Crystal & Space group & Theory & Result \\
\hline
FeCo4Ni & P6/mmm & rVV10 & elastic stiffness c13 102.5 GPa; elastic stiffness c33 379.5 GPa; elastic stiffness c44 39.68 GPa; largest local magnetic moment (spin contribution) 2.608 μB; MCA energy (positive for easy-axis anisotropy) -0.062 meV atom⁻¹; magnetocrystalline anisotropy constant K (K > 0 for an easy axis) -0.878 MJ/m³ \\
MnNi5Ga4 & P4/mmm & PBEsol & magnetization M 0.41 μB/atom \\